AlN, Zr–vacancy defect pair (ZrAl–VN), charge -1, spin 1/2, about Cs symmetry, nucleus: Al with 3 N at 1.91 to 1.95 Å, 2.75 Å from the atom with the most spin by r2SCAN on HSE06 geometries (remark: the isotropic part lacks core polarization) -> a<sub>iso</sub>(²⁷Al) -58.0 MHz, axial part b of the aluminum-27 hyperfine interaction (A∥ = A<sub>iso</sub> + 2b) -3.17 MHz
α-Al<sub>2</sub>O<sub>3</sub>, Y–vacancy defect pair (YAl–VO), charge -1, spin 1/2, about C1 symmetry, nucleus: Al with 5 O at 1.88 to 2.07 Å, 2.87 Å from the atom with the most spin by DD-PBE0 on HSE06 geometries (remark: the isotropic part lacks core polarization) -> a<sub>iso</sub>(²⁷Al) 422 MHz, axial part b of the aluminum-27 hyperfine interaction (A∥ = A<sub>iso</sub> + 2b) 15.4 MHz